CuHfNi₄ (space group F4̄3m, no. 216) / MACE-MPA-0 (machine-learned potential) / longitudinal speed of sound in a polycrystal: 5.338 km/s / transverse speed of sound in a polycrystal: 2.768 km/s / elastic Debye temperature: 395.2 K
Gd2MnNi2 (space group Immm) / DFT-r2SCAN / longitudinal speed of sound in a polycrystal: 3.530 km/s / transverse speed of sound in a polycrystal: 1.514 km/s / elastic Debye temperature: 190.7 K
BaCaSr₃Te₅ (space group Cm, no. 8) / DFT-r2SCAN / longitudinal speed of sound in a polycrystal: 3.664 km/s / transverse speed of sound in a polycrystal: 2.142 km/s / elastic Debye temperature: 210.6 K
Mg₂NSc₆ (space group Fm3̄m, no. 225) / PET-OMAD-S (machine-learned potential) / longitudinal speed of sound in a polycrystal: 5.930 km/s / transverse speed of sound in a polycrystal: 3.361 km/s / elastic Debye temperature: 406.2 K
CoCu₂Mg₂Zn (space group C2/m, no. 12) / DFT-PBEsol / longitudinal speed of sound in a polycrystal: 5.504 km/s / transverse speed of sound in a polycrystal: 2.989 km/s / elastic Debye temperature: 413.1 K
GeMg₄N₈Sn₃ (space group P1, no. 1) / DFT-PBEsol / longitudinal speed of sound in a polycrystal: 6.667 km/s / transverse speed of sound in a polycrystal: 3.637 km/s / elastic Debye temperature: 508.7 K
Ag₃Au₃Ca₂Ga₄ (space group Imm2, no. 44) / DFT-PBEsol / longitudinal speed of sound in a polycrystal: 3.817 km/s / transverse speed of sound in a polycrystal: 1.948 km/s / elastic Debye temperature: 243.4 K
CO₄Si (space group C222₁, no. 20) / DFT-PBEsol / longitudinal speed of sound in a polycrystal: 6.960 km/s / transverse speed of sound in a polycrystal: 4.726 km/s / elastic Debye temperature: 707.6 K